Computed values

molybdenum mononitride (MoN) [P6$_{3}$/mmc] (-0.75% uniaxial strain along [0001]) was studied in AM05, where its DOS near E$_{F}$ (about ±0.2 eV) equals 0.372 states/eV per atom, its E$_{strained}$ − E$_{unstrained}$ equals 1.356 meV per atom and its σ$_{uniaxial}$ (tensile > 0) equals -5.549 GPa.
Within HSE06, AlCuMo$_{2}$ [I4/mmm] (on the lattice of V2CuAl) is found to have a DOS near E$_{F}$ (about ±0.2 eV) of 0.363 states/eV per atom and a Fermi velocity averaged over the Fermi surface of 7.334 10⁵ m/s.
TaTi$_{2}$WC$_{4}$ [R3m] was studied in PBEsol, where its DOS near E$_{F}$ (about ±0.2 eV) equals 0.336 states/eV per atom, its arithmetic mean of the Voigt and Reuss shear moduli equals 212.4 GPa, its aggregate Young's modulus Y (VRH) equals 519.8 GPa, its C$_{11}$ equals 591.3 GPa, its C$_{12}$ equals 154.3 GPa and its C$_{13}$ equals 196.6 GPa.
Within HSE12s, SnGe [P3m1] is found to have a DOS near E$_{F}$ (about ±0.2 eV) of 0.072 states/eV per atom.